W diffusion in bulk Rh | DFT (PBEsol) (remark: the same calculation in r2SCAN missed its lab check) | energy difference between substitutional W and the most stable state of W there: 0.00 eV | energy of the W_Rh–v_Rh pair above the most favourable W configuration there: 1.96 eV
W diffusion along the Σ5(310)[001] symmetric tilt GB in bcc Mo | DFT (PBEsol) (remark: the same calculation in r2SCAN missed its lab check) | energy difference between substitutional W and the most stable state of W there: 0.00 eV | energy of the W_Mo–v_Mo pair above the most favourable W configuration there: 2.01 eV | E(W interstitial or interstitialcy) − E(most stable W state there): 2.00 eV